| Crystal | Symmetry | Method | Result | expt. |
|---|---|---|---|---|
| CrNiB8 | C2/m, #12 | DFT-PBEsol | mean distance from the Ni site to its 12 nearest neighbours 2.165 Å | - |
| Pb4HgSeTe4 | R3m | DFT-PBE | hole mass (harmonic mean over directions) 0.517 m_e | - |
| TeMoS6 | P4/mmm, #123 | DFT-PBE | volume 30 Å³/atom | - |
| fcc lithium metal | - | PBEsol+SOC | elastic constant C44 11.69 GPa; Poisson's ratio (Hill average) 0.320 | Li (Im-3m): Poisson's ratio = 0.3734 (298 K, quasi-isotropic) |